DFT results

reaction AlH2(dmap)* → AlH2* + dmap* on Al/Cu-terminated θ-CuAl2(101), dmap: 1-dimethylamino-2-propoxide
functional: optB88-vdW//rev-vdW-DF2
remark: the same calculation in rev-vdW-DF2 missed its lab check; the barrier may be far too high, as the path may not begin at the reactant's lowest pose; DFT didn't follow the whole path
transition-state energy referenced to the vapor-phase reactant: -0.83 eV

the reaction Ni(acac)2* → Ni(acac)* + acac* on Al/Ni-terminated NiAl(110) precovered with 1.2 acac per nm², 1.64 nm² cell, acac: acetylacetonate
functional: RPBE//rev-vdW-DF2
remark: the barrier may be far too high, as the path may not begin at the reactant's lowest pose; the path may rise further; only an estimate, as no saddle converged; the top lies below the separated reactants or products
transition-state energy referenced to the vapor-phase reactant: 0.84 eV

MoO2F2(ads) → MoO2F(ads) + F(ads) on Mo(110) at a CO precoverage of 10.7 nm⁻², 1.12 nm² cell
functional: rev-vdW-DF2
remark: this method missed its lab check on clean surfaces' barriers; the barrier may be too high, as the path starts above the reactants' lowest state; the layer rearranges into a higher form than its reference, and a lower one may exist; any barrier to entering the layer is left out
transition-state energy referenced to the vapor-phase reactant: -1.01 eV

splitting of surface-bound SiH4 into adsorbed SiH3 and one hydrogen adatom on the silicon-terminated (112) face of tetragonal MoSi2 precovered with 9.7 fluorine atoms per square nanometer, 1.24 nm² cell
functional: optB88-vdW//rev-vdW-DF2
remark: the same calculation in rev-vdW-DF2 missed its lab check on clean surfaces' barriers; the barrier may be too high, as the path starts above the reactants' lowest state; the surface itself rearranges; the layer rearranges into a higher form than its reference, and a lower one may exist; may include a further rebuilding of the surface
transition-state energy referenced to the vapor-phase reactant: 0.67 eV
ΔΔE_TS (covered − clean, each vs. gas phase): 0.40 eV